N12 run on Y3CuAl3 [P-1], Ga substituting for Al (next to 2 Al), 1 in 12 finished: substitutional energy = -0.53 eV
r2SCAN+SOC run on MgZrRhAl [F-43m, no. 216], point defect Cd_Al, 1 in 8 finished: substitutional energy = 1.35 eV
PET-OMat-S (machine-learned potential) run on Zn2Sn2AsSb3 [C2, no. 5], point defect Te_Sb (site 1 of 2), 1 in 12 finished: substitutional energy = -0.29 eV
N12 run on perovskite YGaO3 [Pnma], Ge substituting for Ga, 1 in 8 (remark: doubtful: it includes the strain energy of another functional's geometry) finished: substitutional energy = 2.71 eV
r²SCAN run on Mo3B2 [P4/mbm], Co substituting for Mo (12-fold site), 1 in 18 (remark: doubtful) finished: substitutional energy = 0.05 eV
optPBE-vdW run on Cd2SnS2Se [P3m1, no. 156], point defect As_Se, 1 in 4 (remark: doubtful: it includes the strain energy of another functional's geometry) finished: substitutional energy = 1.19 eV
MACE-MPA-0 (machine-learned potential) run on Ta6GaSb [Pm-3, no. 200], point defect Mo_Ta, 1 in 24 finished: substitutional energy = -0.25 eV
MACE-MPA-0 (machine-learned potential) run on HfNb2B4 [Immm, no. 71], point defect Ga_B (9-fold site), 1 in 20 finished: substitutional energy = 2.67 eV
PET-OMAD-S+D3(BJ) (machine-learned potential) run on ZrSnS2Se2 [C2/m, no. 12], point defect Sb_Sn, 1 in 6 finished: substitutional energy = 0.46 eV
PBEsol run on AgHg2InS4 [Cm], Cu substituting for Hg (site 1 of 2), 1 in 8 finished: substitutional energy = 0.14 eV
r²SCAN run on Hf3Zr6N [Cmc21], C substituting for N, 1 in 4 finished: substitutional energy = 2.20 eV
SevenNet-l3i5 (machine-learned potential) run on Mn3Co8Si5 [Pm-3m], Ni substituting for Mn, 1 in 6 finished: substitutional energy = 0.46 eV
LDA run on LiNbO2 [P63/mmc], V substituting for Nb, 1 in 8 (remark: doubtful: it includes the strain energy of another functional's geometry) finished: substitutional energy = 0.30 eV
PBEsol run on In4NP2As [Pm, no. 6], point defect Sn_As, 1 in 4 finished: substitutional energy = 1.29 eV
HSE06 run on SrPd4Ag [F-43m, no. 216], point defect Zr_Sr, 1 in 4 finished: substitutional energy = -0.33 eV
SCAN run on Ru2Al3 [I4/mmm], Sb substituting for Ru, 1 in 10 (remark: doubtful: it includes the strain energy of another functional's geometry) finished: substitutional energy = 3.80 eV
LDA run on Sr2Au [I4/mcm, no. 140], point defect Cu_Au, 1 in 8 (remark: doubtful: it includes the strain energy of another functional's geometry) finished: substitutional energy = 1.84 eV
BEEF-vdW run on Ca3Ir4Sn4 [I-42m, no. 121], point defect Cd_Sn, 1 in 12 finished: substitutional energy = 1.15 eV
HSE06 run on Cu3AsS4 [Pmn2_1, no. 31], point defect Mo_As, 1 in 4 (remark: doubtful: it includes the strain energy of another functional's geometry) finished: substitutional energy = -0.17 eV
r²SCAN run on La2ZnPtO6 [P2_1/c, no. 14], point defect Se_O (site 3 of 3), 1 in 24 finished: substitutional energy = 4.29 eV
PET-OMat-S (machine-learned potential) run on SrHfZr2N4 [R3m, no. 160], point defect Ti_Zr (site 2 of 2), 1 in 8 finished: substitutional energy = 0.70 eV
PBEsol run on MgLaY [I4mm, no. 107], point defect In_Mg, 1 in 9 finished: substitutional energy = -0.95 eV
AM05 run on HfAgGe2 [P4/nmm, no. 129], point defect Si_Ge (next to 4 Ge and 4 Hf), 1 in 16 (remark: doubtful: it includes the strain energy of another functional's geometry) finished: substitutional energy = -0.05 eV
PBEsol run on FeRh4Si2 [R-3m, no. 166], point defect Cr_Fe, 1 in 4 finished: substitutional energy = 0.28 eV
BLYP run on Ti3Sn [Pm-3m, no. 221], point defect Ta_Sn, 1 in 8 (remark: doubtful: it includes the strain energy of another functional's geometry) finished: substitutional energy = 0.39 eV
HSE06 run on Zn2In3 [P6_3/mmc, no. 194], point defect Hg_In (10-fold site), 1 in 18 (remark: doubtful) finished: substitutional energy = 0.10 eV
HSE06 run on BaAu2Ga2 [I4/mmm, no. 139], point defect Ag_Au, 1 in 10 finished: substitutional energy = 0.81 eV
r²SCAN run on Li2NbO3 [C2/m, no. 12], point defect Cd_Li (site 3 of 3), 1 in 12 (remark: doubtful) finished: substitutional energy = 4.12 eV
r²SCAN run on MgAgZn2 [I4/mmm, no. 139], point defect Ga_Zn, 1 in 16 finished: substitutional energy = 0.11 eV
HSE06 run on GeSi3C3Sn [C2, no. 5], point defect B_C (site 4 of 4), 1 in 12 finished: substitutional energy = 0.44 eV
r²SCAN run on C15 NbCr2 [Fd-3m, no. 227], vanadium substitutional on chromium, 1 in 16 finished: substitutional energy = -0.55 eV
PBEsol run on LiRhF6 [R-3, no. 148], point defect Fe_Rh, 1 in 4 (remark: doubtful: two programs disagree under PBEsol) finished: substitutional energy = -1.91 eV